Calculated properties

## Sn3Te2Se (space group P-3m1)
r²SCAN+rVV10 results
density: 6.39 g cm⁻³
energy relative to competing phases: 19 meV per atom
energy of cohesion: 3.35 eV per atom
electronic density of states at the Fermi level N(E<sub>F</sub>): 0.01 per eV per atom

## trigonal Mg<sub>2</sub>Al<sub>2</sub>Se<sub>5</sub> (space group P-3m1)
rev-vdW-DF2 results
density: 3.91 g cm⁻³
energy relative to competing phases: 20 meV per atom